DFT results

Formula & Case & Method & Remark & ⁷¹Ga QCC (C_Q) [MHz] \\
\hline
a-InGaZnO$_{4}$ at a low density of 5.53 g/cm³ & Ga atom (bonded to 4 O; to 5 O without the defect; 3.59 Å from the defect) at interstitial H (charge -1; as H on metal; nearest metals In at 1.9 Å, In at 2.3 Å, Ga at 3.2 Å, In at 3.2 Å and In at 3.3 Å) & HSE06 on r2SCAN geometries & such values missed their lab check; a learned potential made the glass; usually not the lowest form at this charge & 17.7 \\